Simulation summary

We ran PET-OMAD-S (machine-learned potential) on Li3Ag6Au2 (space group C2/m, no. 12) and found that its Voigt–Reuss–Hill shear modulus is 32.48 GPa, its Hill-averaged Young's modulus is 86.46 GPa, its maximum phonon frequency at Γ (simulation cell) is 337.9 1/cm, its Li3Au8–Li3Ag8 mixing energy (C2/m endmembers as reference) is -18.52 meV per atom, its ν (Hill average) is 0.331 and its polycrystalline P-wave velocity is 3.576 km s⁻¹.
When Co4NiAg3 (space group Cmmm) is calculated with HSE06 (remark: doubtful: the cells may be in different spin or electronic states, so their differences needn't come from the stated change), the DOS within ~0.4 eV of EF is 0.277 states/eV per atom and the electron spin polarization in an energy window around EF is -27.50 %.
When Na substituting for Cd in CdSiP2 (space group I-42d) (1 in 8) is calculated with r²SCAN, the total spin moment per cell is 0.998 Bohr magnetons and the highest spin moment of any atom is 0.110 Bohr magnetons.
When tin sesquiselenide (Sn2Se3) (space group R-3m, no. 166) is calculated with LDA, the calculated bandgap energy is 0.0 eV.
When Ca_Cu^{0} (5-fold site) in CaCu2P2 (space group P4/nmm, no. 129) (relative to the pure elements, supercell of 30 atoms) is calculated with r2SCAN-L (remark: doubtful: it includes the strain energy of another functional's geometry), the ΔEf is 0.8 eV.
When RbSbS2(001) (space group P-1, no. 2) (11.5-Å-thick slab) is calculated with HSE06, the calculated direct gap Eg,dir is 2.693 eV.
When Hf5TiN5(100) (space group C2/m, no. 12) (14.1-Å-thick slab) is calculated with r²SCAN, the work function Φ is 3.3 eV.
When InGa4As5(100) (space group I-4m2, no. 119) (6.1-Å-thick slab) is calculated with GGA-PBEsol, the IP is 4.9 eV.
When Pt5Ni4Cu(110) (space group P4/mmm, no. 123) (7.6-Å-thick slab) is calculated with LDA, the work function Φ is 5.4 eV.
When RuNi8(110) (space group I4/mmm, no. 139) (10.5-Å-thick slab) is calculated with r²SCAN, the calculated bandgap energy is 0.0 eV.
When Ca3Ni2Zn2Sb4 (space group P-3m1) is calculated with HSE06, the DOS within ~0.4 eV of EF is 0.432 states/eV per atom.
We ran LDA on V_Ga^{0} (site 1 of 7) in Ga7P3AsSb3 (space group Cm, no. 8) (42-atom simulation cell) and found that its calculated occupied-unoccupied gap is 0.000 eV.
We ran LDA on O_i^{0} in Al2NP (space group Pmn2_1, no. 31) (relative to the pure elements, supercell of 32 atoms) (remark: doubtful: it includes the strain energy of another functional's geometry) and found that its ΔEf is -3.3 eV.
When V_S^{0} (site 2 of 2) in CsAcS2 (space group R3m, no. 160) (relative to the pure elements, supercell of 28 atoms) is calculated with r²SCAN, the ΔEf is 5.2 eV.
When Ni8N (space group Fm-3m, no. 225) is calculated with LDA, the DOS within ~0.2 eV of EF is 1.411 states/eV per atom, the electron spin polarization in an energy window around EF is -48.84 % and the highest spin moment of any atom is 0.679 Bohr magnetons.
When Al_Ru^{0} (site 2 of 3) in Ti2Ru3Ir3Al4 (space group Imm2, no. 44) (24-atom simulation cell) is calculated with HSEsol, the DOS within ~0.4 eV of EF is 0.150 states/eV per atom.